reaction Al(EtCp)Cl2* → AlCl2* + (EtCp)* on Al/Ir-terminated IrAl(110) | rev-vdW-DF2 (remark: this method missed its lab check; an adsorbate's ring lies on the surface, and has nearly left its metal) | activation energy from the adsorbed reactant 0.64 eV
the aqueous cleavage of the Sn-O bond of Sn(OH)3-OSi(OH)3 (a cluster model of a silicate of Sn) by HF2⁻, 3 further explicit waters, etchant at 1 mol/L, a path on which the metal first binds the new group | B3LYP-D4/C-PCM (remark: this method missed its lab check; the metal has fewer neighbors than in many solids, so may react far more easily than its film; the metal may hold too few waters; ωB97M-V's barriers on metals are below measured ones; forms with a further bridge, which can be much lower, were left out) | Gibbs free energy rise ΔG (25 °C, between the two barrier-defining points of ωB97M-V) 41.4 kJ mol⁻¹
initially bare ZrN(100) with 4.8 N per nm² removed and 3 F put in place of each, removal of one surface atom as NF3(g), 0.84 nm² cell | r²SCAN+rVV10 (remark: not checked against measurements; a rebuilt layer, which a real surface needn't reach; an upper bound; its electronic state is in doubt; r2SCAN+rVV10's magnetism here may be an artefact) | lowest removal energy found among the sites, with any ligands supplied by the surface 17.75 eV
gas-phase protolysis MoO2(acac)2 + HCOOH → MoO2(HCOO)(acac) + Hacac, Hacac: acetylacetone (enol), acac: acetylacetonate | ωB97M-V//ωB97X-D3(BJ) (remark: this method missed its lab check on transition metals' reaction enthalpies) | ΔH_rxn at 298 K 21.3 kJ mol⁻¹ | Gibbs free energy of reaction at 100 °C and 1 bar 10.8 kJ mol⁻¹ | Gibbs free energy of reaction at 200 °C and 1 bar 7.6 kJ mol⁻¹ | Gibbs free energy of reaction at 300 °C and 1 bar 4.4 kJ mol⁻¹ | Gibbs free energy of reaction at 400 °C and 1 bar 1.2 kJ mol⁻¹
oxygen vacancy with H added, close to the interface between Al₂O₃ and In-terminated InAs(001), 0.4 Å into the amorphous Al2O3 from interface 1, the upper cation-terminated (001) face of InAs against Al2O3 | DFT-r2SCAN (remark: one site in one model; includes a wider rearrangement of the stack; a lower structure may be missing; not checked against measurements) | hydrogen binding energy referenced to the free atom (Fermi energy at the InAs valence-band maximum, positive if favourable) 2.75 eV | H binding energy relative to the gas-phase atom (positive when bound, E_F midway between the VBM and CBM of InAs) 2.75 eV | binding energy relative to an isolated H atom with the Fermi level at the conduction band minimum of InAs (positive = bound) 2.75 eV
W(110), with half a layer of O in threefold hollows (2×1), N atom (in C2H6N; bonded to 2 C, and to 2 W of the surface) of the adsorbed product of the step SiMe3(NMe2) → SiMe3* + NMe2*, coverage 0.88 per nm² | r²SCAN on r²SCAN+rVV10 geometries (remark: the product may have lower forms) | ground-state Bader charge of N -1.22 e | atoms-in-molecules (AIM) charge on N with the core vacancy present and its charge counted -1.19 e | increase in the adsorbate's Bader electron population with the core hole (an overestimate of the charge transfer) 0.56
cubic Mo [#229], Pt randomly substituted for Mo, 12.0 per 100 lattice sites | DFT-PBEsol | typical spacing from one platinum atom to the closest other platinum atom 3.08 angstrom | typical nearest-neighbor distance from Pt to Mo 2.69 angstrom | typical spacing from one molybdenum atom to the closest other molybdenum atom 2.64 angstrom
S adsorbed on clean Ir(100), coverage 13.6 nm⁻², 1.18 nm² cell | r²SCAN+rVV10 (remark: a rebuilt layer, which a real surface needn't reach; from a provisional projection) | mean ICOHP of the intact Ir–Ir back bonds before modification, for surface Ir bonded to 2 S of the added atoms -1.57 eV | mean ICOHP per intact Ir–Ir back bond in the modified surface, surface Ir carrying 2 added S -1.33 eV